Calculated properties

compound  symmetry  case  method  volume per atom [Å³/atom]
Al<sub>2</sub>BiLaO<sub>6</sub>  Fm-3m  -  PBEsol  11
ordered Ta<sub>0.5</sub>Nb<sub>0.5</sub>W  C2/m  C2/m ordering, 67% unlike pairs  PET-OMat-S (machine-learned potential)  17
AlGa<sub>2</sub>InP<sub>4</sub>  Amm2  -2% equibiaxial strain in (100)  PBEsol  21
BaZn2F6  P-3m1  -  PET-MAD-S 1.6+D3(BJ) (machine-learned potential)  14